{"formula": "short-circuited Al(111)/wurtzite Al0.67Sc0.33N(0001)/Al(111) capacitor", "case": "8 cation planes thick, ordered alloy with zigzag chains of the rarer cation, fcc Al strained to fit the film, abrupt single-domain model, with 1/3 O added for each outermost cation at its top interface, at the bottom electrode", "xc": "r2SCAN+rVV10", "remark": "this method missed its lab check; an electrode reconstructed; includes any change in the interface's bonding", "change in the electron barrier on polarization switching (pointing away from the electrode minus toward it) [eV]": -0.12, "change in the electron barrier on polarization switching (pointing away from the electrode minus toward it, scaled to a thick film) [eV]": -0.12, "effective screening length [Å]": -0.005}
{"formula": "ionizing electron–C2F5CH2OH collision producing C2F5 + CH2OH⁺ + 2e in the gas phase", "case": "parent molecule: 2,2,3,3,3-pentafluoro-1-propanol", "xc": "ωB97M-V//ωB97X-D3(BJ)", "thermochemical threshold energy at 0 K [eV]": 11.42}
{"formula": "Hf–Ir pair (neutral atoms, isolated)", "case": "lowest electronic state found, relative to the separate atoms", "xc": "scalar-relativistic PBE0", "remark": "not checked against measurements; lacks spin-orbit coupling, which matters here", "interaction energy (1.8 Å apart) [eV]": -2.573, "interaction energy (2 Å apart) [eV]": -5.361}
{"formula": "amorphous In-Zn oxide (In:Zn = 5:1)", "case": "In atom (bonded to 6 O; to 5 O without the defect; 2.61 Å from the defect) at interstitial H (charge -1; as a hydroxyl; nearest metals In at 2.5 Å, In at 2.6 Å, In at 2.6 Å, In at 2.7 Å and In at 3.0 Å)", "xc": "LAK on r2SCAN geometries", "remark": "such values missed their lab check, which had only other elements; a learned potential made the glass; it may ionize in a larger cell; metals trap two of the electrons, and in HSE06 such forms are almost never as stable as charge +1; includes a lasting rearrangement of the glass", "quadrupole coupling C_Q of ¹¹⁵In [MHz]": 230}
{"formula": "monoclinic HfO2", "sg": "P21/c", "case": "Zr on Hf's site, charge -1, spin 1/2, about C1 symmetry, nucleus: Hf with 7 O at 2.05 to 2.25 Å, 3.57 Å from the atom with the most spin", "xc": "r2SCAN on HSE06 geometries", "remark": "hardly checked against measurements for such a metal; the orbital term is left out, and may be large; the isotropic part lacks core polarization", "isotropic ¹⁷⁷Hf hyperfine coupling a [MHz]": 4.73, "axial ¹⁷⁷Hf hyperfine coupling b (A∥ = a + 2b) [MHz]": 0.32}
{"formula": "Al(Me-amd)I2(ads) → AlI2(ads) + Me-amd(ads) on Al3Sc(111) (Al/Sc-terminated)", "case": "Me-amd: N,N'-dimethylacetamidinate", "xc": "optB88-vdW//rev-vdW-DF2", "remark": "the same calculation in rev-vdW-DF2 missed its lab check; an adsorbate has partly split; DFT didn't follow the whole path", "activation barrier from the adsorbed reactant [eV]": 0.89}
{"formula": "Ir/1T-SnS2 monolayer with one upper-face S monovacancy (one Ir atom, no substrate)", "xc": "RPBE on r2SCAN+rVV10 geometries", "remark": "not checked against measurements", "barrier to pass through the sheet from its deepest site [eV]": 2.66}
{"formula": "CH3C(C)NH2(a) → CH2C(C)NH2(a) + H(a) on the Co(0001) facet", "xc": "harmonic transition-state theory on optB88-vdW//rev-vdW-DF2", "remark": "the same calculation in rev-vdW-DF2 missed its lab check on barriers; the program warned about an electronic state", "log10 of the forward rate constant in s⁻¹ (200 °C)": 2.3, "log10 of the forward rate constant in s⁻¹ (300 °C)": 4.1, "log10 of the forward rate constant in s⁻¹ (400 °C)": 5.4, "log10 of the backward rate constant in s⁻¹ (300 °C, per site at unit coverages)": 4.5}